Q: What does DFT (LDA) give for a (110) slab of Pb3SnS2Se2 in P4/mmm (11.9 Å film)?
A: The computed band gap is 1.05 eV.

Task: estimate the DFT-r2SCAN result for Ag4Sn in I4/m.
Answer: mean atomic volume 18.5 Å³ per atom

Q: What does WC give for a bismuth dopant on an yttrium site (Bi_Y) (site 1 of 2) in Y6SiS5 in C2/m (1 in 18) (remark: doubtful: it includes the strain energy of another functional's geometry)?
A: The energy of substitution is 4.35 eV.

Task: estimate the MS-PBEl result for a bromine dopant on a tellurium site (Br_Te) (next to 2 Mo and 1 Re) in Mo2VReTe8 in Pmm2 (12.5% Br) (remark: doubtful).
Answer: net μ_spin per cell 0.820 μ_B

Task: estimate the DFT-r2SCAN result for Co substituting for Cr in YbCr4Al8 in I4/mmm (12.5% Co) (remark: doubtful; 4f moments left out).
Answer: average DOS within approximately ±0.4 eV of the Fermi level 0.495 states/eV per atom, spin polarization near the Fermi level -2.70 %, net μ_spin per cell 4.049 μ_B and highest spin magnetic moment among all atomic sites 2.751 μ_B

Q: What does DFT-r2SCAN give for a neutral Pt-on-Ni antisite (site 4 of 8) in FePtPd2Ni12 in Pmm2 (32-atom cell, from the pure elements)?
A: The energy of formation is -0.19 eV.

Q: What does rVV10 give for a neutral Pd vacancy in UPdSb2 in P4/nmm (32-atom cell) (remark: doubtful: the cells may be in different spin or electronic states, so their differences needn't come from the stated change)?
A: The average DOS within approximately ±0.4 eV of the Fermi level is 1.322 states/eV per atom.

Q: What does DFT (LDA) give for Te2Se in P63mc (remark: doubtful)?
A: The harmonic mean of the directional hole effective masses is 0.296 m0.